Calculated properties

Formula, Case, Method, Remark, Result
"•Si≡(Ge,O,Si) dangling bond near the interface of the HfO₂/SiO₂/Si₀.₅Ge₀.₅(001) stack with the Si₀.₅Ge₀.₅ strained to Si", "0.7 Å into the Si0.5Ge0.5 from interface 1, the upper (001) face of Si0.5Ge0.5 against SiO2, total charge +1, reaction: Si-H + H in a bond of the channel → bare Si + H2", HISS, one path at one site in one model; the same calculation in HSE06 missed its lab check, "ΔE of the initial state vs. lone neutral DB, free H₂ and one hole at E_VBM(Si₀.₅Ge₀.₅) -0.16 eV; E(TS) − E(neutral DB) − E(H₂, gas) − E(hole at Si₀.₅Ge₀.₅ VBM) 0.80 eV; relative energy of the final state (zero = isolated neutral dangling bond + H₂ gas + hole at EV of Si₀.₅Ge₀.₅) 0.02 eV"
3C-silicon carbide, "(C_Si + O_C) complex, 3C polytype, charge +1, C3v symmetry, local vibrational mode: the 2nd highest of 2, mostly of atoms other than the defect's C and O, 2-fold degenerate, in a phonon gap", r²SCAN, -, "fraction of the mode's kinetic energy on one C atom 1.57 Å from the defect C (largest among 3 such atoms) 0.23; fraction of the mode's kinetic energy on one C atom 1.57 Å from the defect C (2nd largest among 3 such atoms) 0.20; KE_atom/KE_mode for C at 1.57 Å from the defect C (rank 3 of 3 such atoms, largest share first) 0.14; fraction of the mode's kinetic energy on a nearby C atom 0.04"